First-principles data

With HSE06, we obtain for a Ru5Sc4Zr(110) slab (P4/mmm, No. 123) (9.0 Å thick film) an E_vac − EF of 4.0 eV.